Formula, Theory, Δa/a (%) per 1% ΔV/V, Percentage b-axis strain at 1% volumetric strain, Percentage change in lattice constant c for a volume change of 1%
orthorhombic AlO3Y, DFT-r2SCAN, 0.41, 0.32, 0.28